{"compound": "Cs3Ho2TmSe6", "space_group": "C2/m", "method": "r2SCAN+rVV10 shifted to the HSE06 gap", "refractive index n (λ → ∞)": 2.28, "high-frequency dielectric constant": 5.21, "589 nm refractive index": 2.42, "long-wavelength refractive-index anisotropy": 0.063, "optical anisotropy Δn (589 nm)": 0.088, "Abbe value": 12}
{"compound": "C18H18CuN8O16", "space_group": "P-1", "method": "r2SCAN+rVV10", "number of 3d electrons per copper atom in filled states": 9.2, "occupied Cu 3d band center relative to the valence band maximum [eV]": -2.01, "number of 2p electrons per carbon atom in filled states": 2.5, "occupied C 2p band center relative to the valence band maximum [eV]": -5.31, "number of 2p electrons per oxygen atom in filled states": 4.4, "occupied O 2p band center relative to the valence band maximum [eV]": -3.84}